Calculated properties

Crystal  Space group  System  Functional  Remark  Result
bare Cu(110) surface  -  ordered monolayer of the amine C18H39N (R-NH2 → RNH2*, R = octadecyl), 5.58 molecules per nm², 1 per cell  BEEF-vdW on rev-vdW-DF2 geometries  not checked against measurements; a thicker slab binds a little more weakly  energy change per molecule on reaction of the gas with the uncoated surface (negative if energy is released) -1.37 eV
ZrO2:La (Pca2₁, 6.25% cation-site substitution, 1.56% of O sites vacant for charge balance)  -  clamped to the polar phase's (111) plane at +3% biaxial strain, in its own lowest orientation, one quasi-random Zr30La2O63 cell  LDA  not checked against measurements  energy relative to the monoclinic film 41.5 meV per formula unit
InGaZnO4 (amorphous, low density, 5.53 g/cm³)  -  O atom (neighbours Zn at 1.94 Å (which has 4 O), Zn at 1.97 Å (2 O), Ga at 1.97 Å (4 O), In at 2.15 Å (5 O); 3.28 Å from the defect) at an O vacancy holding one H (charge 0; as H on metal; the missing O was bonded to 1 In and 2 Zn; nearest metals Zn at 1.5 Å, Zn at 2.2 Å, In at 2.3 Å, Ga at 3.0 Å and Zn at 3.4 Å)  LAK on r2SCAN geometries  not checked against measurements; a learned potential made the glass; it may ionize in a larger cell; this form is never the stable one in HSE06  isotropic ¹⁷O hyperfine constant a_iso -34.6 MHz; principal value of A(¹⁷O) with the smallest magnitude -27.5 MHz; principal ¹⁷O HFCC (middle in magnitude) -27.8 MHz; principal value of A(¹⁷O) with the largest magnitude -48.6 MHz
gas-phase ion-pair formation e⁻ + LaCp2H → LaCpH⁺ + Cp⁻ + e⁻  -  -  B2GP-PLYP-D3(BJ)//ωB97X-D3(BJ)  not checked against measurements  0 K thermochemical limit for the reaction 7.67 eV
hydroxylated wurtzite ZnO(10-10), with 3.0 terminal OH, 3.0 bridging OH and 3.0 H2O per nm²  -  Si atom (in C3H9Si; bonded to 3 C, and to O of the surface) of the adsorbed product of the step O-H* + SiMe3(NMe2) → O-SiMe3* + HNMe2, coverage 0.75 per nm²  r2SCAN+rVV10  the product may have lower forms  Si-C bond distance 1.87 Å; adsorbate–surface Si–O bond length 1.65 Å; vertical offset Δz from the highest non-H atom of the pre-adsorption surface 1.6 Å
hydroxylated m-HfO2(001) with 7.6 bridging OH/nm²  -  band of the bend of OH bonded to two Hf (the highest in wavenumber of 3 such; one mode per cell) at the reacting site before the step O-H* + O-HfCl3* → (O)2HfCl2* + HCl (earlier: HfCl4 binds at O-H and loses Cl as HCl; one surface proton had also moved), 1.1 nm² cell  PBEsol  such values missed their lab check in r2SCAN+rVV10  harmonic normal-mode frequency 1158 1/cm
bixbyite In2O3  -  phosphorus-for-oxygen substitution, charge +2, spin 1/2, about C1 symmetry, nucleus: In with 4 O at 2.07 to 2.17 Å and 1 P at 2.36 Å, 2.36 Å from the atom with the most spin  r2SCAN on HSE06 geometries  this charge is never the stable one; the isotropic part lacks core polarization  indium-115 isotropic HFC constant -101 MHz; ¹¹⁵In anisotropic HF coupling A_aniso (A∥ = A_iso + 2A_aniso) 4.83 MHz
six-coordinated surface site of ScF3(100)  -  reaction Sc* + 3 F* + 3 CH3OH(g) → Sc vacancy + Sc(OCH3)3(g) + 3 HF(g) at a top Sc atom (originally bonded to 6 F), 1.62 nm² cell  rev-vdW-DF2//r2SCAN+rVV10  r2SCAN+rVV10 missed its lab check on which materials etch; includes a rearrangement of the surface; the vacancy's form may be peculiar to r2SCAN+rVV10  overall energy of reaction per atom etched 5.88 eV
V_O–2F complex near the interface of SiO2 on the polar GaN faces  -  1.4 Å into the amorphous SiO2 from interface 2, the N face, (000-1), of GaN against SiO2  HSE06  one site in one model; not checked against measurements  binding energy (positive if bound) relative to 2 separate atoms of interstitial F 4.2 Å into the amorphous SiO2 (Fermi level at the CBM of GaN) 1.27 eV
amorphous gallium zinc oxide with an atomic Ga:Zn ratio of 1:5  -  Ga atom (bonded to 4 O; 3.76 Å from the defect) at an O vacancy holding one H (charge +1; as H on metal; the missing O was bonded to 1 Ga and 3 Zn; nearest metals Ga at 1.8 Å, Zn at 2.1 Å, Zn at 2.6 Å, Zn at 2.8 Å and Ga at 3.2 Å)  LAK on r2SCAN geometries  such values missed their lab check; a learned potential made the glass; the sign means little, as η is near 1  ⁷¹Ga NMR quadrupolar coupling parameter C_Q 9.1 MHz
gas-phase ion-pair formation e⁻ + VHEt3 → VHEt2⁺ (rearranged) + C2H5⁻ + e⁻  -  -  PBE0-D3(BJ)//ωB97X-D3(BJ)  not checked against measurements; a ground state's spin is unsure  0 K thermochemical limit for the reaction 8.74 eV
clean RuO2(110) surface  -  ordered monolayer of the phosphonic acid C18H39O3P (R-PO(OH)2 → RPO3H* + H*, R = octadecyl, H* on a surface anion), 5.1 molecules per nm², 2 per cell  BEEF-vdW on rev-vdW-DF2 geometries  not checked against measurements; r2SCAN+rVV10's magnetism here may be an artefact  surface work function prior to functionalisation 5.78 eV
wet-etch step in which H2O2 cleaves the In-N bond of In(OH)F(H2O)-NHIn(OH)2(H2O), a cluster representing InN, in water without breaking its own O-O bond  -  3 further explicit waters, etchant at 1 mol/L, a path on which the metal first binds the new group  r2SCAN-D4/SMD//B3LYP-D4  this method missed its lab check; the change with temperature is unreliable; the metal has fewer neighbors than in many solids, so may react far more easily than its film; the metal may hold too few waters; ωB97M-V's barriers on metals are below measured ones; forms with a further bridge, which can be much lower, were left out  log10 of the pseudo-first-order Eyring rate constant per bond in s⁻¹ at 80 °C and 1 mol/L etchant 3.4
single adatom of Co on Mo(110) with one quarter of its top-layer sites taken by Ta  -  -  RPBE  the same calculation in r2SCAN+rVV10 missed its lab check on metal adatoms; functionals disagree on its spin; the added element's arrangement is assumed  atomic adsorption energy with respect to the isolated atom (negative means binding) -3.997 eV
Mo3Al  Pm-3n, No. 223  Cr3Si-type structure, in shear on (001) along [010], other stresses relaxed  r2SCAN  not checked against measurements  engineering shear strain at peak shear stress 31.5 %
SiH3Cl on Mo3Si(110) with Si termination and an Cl precoverage of 8.9 per nm²  -  1.35 nm² cell  rev-vdW-DF2  this method missed its lab check on clean surfaces  chemisorption or physisorption energy (negative if bound) -0.24 eV
a bilayer of ZrSSe (S-Zr-Se from the bottom) on ZrS2 sliding from AbC AcB to AbC BaC stacking  -  sites lettered from the bottom, anions in capitals, strained to a common lattice  r2SCAN+rVV10  not checked against measurements  lattice constant a 3.704 Å; isotropic in-plane strain imposed on the ZrS2 layer 0.74 %; biaxial strain, ZrSSe layer with S-Zr-Se ordering from the bottom -0.78 %; absolute value of the vacuum potential step across an isolated ZrSSe layer held at this lattice 0.057 V; change in the electrostatic potential step (top vacuum minus bottom vacuum) -38.5 mV; magnitude of ΔP_2D/2 on switching (out-of-plane dipole per unit area) 0.171 pC/m
a-InGaZnO (In:Ga:Zn = 2:3:1)  -  O atom (bonded to 2 In and 1 Zn at 1.88 to 2.09 Å), defect-free, quenched sample 4  HSE06 on r2SCAN geometries  such values missed their lab check; a learned potential made the glass  nuclear quadrupole coupling constant C_Q of ¹⁷O 6.30 MHz
α-cristobalite SiO2(101) with 4.9 ≡Si-OH per nm² (one OH per surface Si bearing it)  -  etch step H(g) → H (on its neighbour O), with none of the surface's bonds parted, though O-Si is stretched to 2.3 Å (the first reaction of H• near the Si-O back bond of (*O)2(*S)SiF; S in place of one of the site's O neighbours), 1.63 nm² cell  transition-state theory on RPBE//r2SCAN+rVV10  r2SCAN+rVV10 missed its lab check on barriers; another bond may react more easily; semilocal DFT tends to lower or remove radicals' barriers  log10 of the reaction rate per free site (s⁻¹) from the gas at 1 Torr and 25 °C -21.0; log10 of the reaction rate per free site (s⁻¹) from the gas at 1 Torr and 250 °C -9.8; log10 of the reaction rate per free site (s⁻¹) from the gas at 1 Torr and 600 °C -3.9
isolated O adatom on the clean (010) surface of NiSi (space group Pnma, shortest axis b)  -  -  transition-state theory on rev-vdW-DF2 with r2SCAN+rVV10's prefactor  the same calculation in r2SCAN+rVV10 missed its lab check on barriers; probably depends on the cell's size; the thin slab distorts; the surface is metastable, as it has a lower form  site-to-site jump frequency per path along the second-easiest direction at 25 °C 1.4e-33 s⁻¹; site-to-site jump frequency per path along the second-easiest direction at 100 °C 2.1e-24 s⁻¹; site-to-site jump frequency per path along the second-easiest direction at 250 °C 6.4e-14 s⁻¹; site-to-site jump frequency per path along the second-easiest direction at 400 °C 4.1e-08 s⁻¹
diamond-cubic Ge  Fd-3m, No. 227  complex of substitutional aluminum and the hydrogen interstitial, in its lowest form at each charge  r2SCAN  -  relaxation volume ΔV_rel of the 0 charge state 12.4 Å³; min. slope of formation energy vs. (001) biaxial tensile strain across orientational variants of the defect, charge 0 -72 meV/%; upper bound over defect orientations of the formation energy change per unit tensile biaxial strain in the (001) plane, defect charge 0 -71 meV/%; strain derivative of the defect formation energy for uniaxial stress along [110] (tensile strain positive), charge state 0, minimum over defect orientations -43 meV/%; maximum ∂E_form/∂ε over orientations, uniaxial tension along [110] with lateral relaxation, charge state 0 -28 meV/%
Au at the Ru(0001)/TiN(111) coincidence interface with Ti-terminated TiN  -  one solute atom per 1.01 nm², matched at 16:13 surface cells, rotated by 13.9°, TiN strained by 0.3% and 0.3%  RPBE  not checked against measurements; an idealized interface, with no sites tried inside the TiN  solute segregation energy to the lowest-energy site from a substitutional site in bulk Ru (negative if bound) -0.88 eV
clean Ru(0001) surface  -  C atom (in C14H18Ru; bonded to 2 H and 2 C; one of 2 alike) of reacted Ru(EtCp)2 (rearranged), coverage 0.99 per nm²  r2SCAN ΔSCF on r2SCAN+rVV10 geometries  not checked against measurements; other products may be lower  initial-state part of the C 1s shift (relative to C bonded to 2 H and 2 C in gaseous Ru(EtCp)2, after adding the adsorbate-free surface's work function) 1.61 eV
rutile TiO2  P4_2/mnm, No. 136  ruthenium-for-titanium substitution, net spin 2 μB at charge 0 and 1 μB at charge -1  HISS  depends on the cell's size; the host also self-traps holes; such values missed their lab check  vertical emission energy for radiative hole capture at charge state -1 1.74 eV; vertical optical transition energy for hole ionization at q = 0 3.38 eV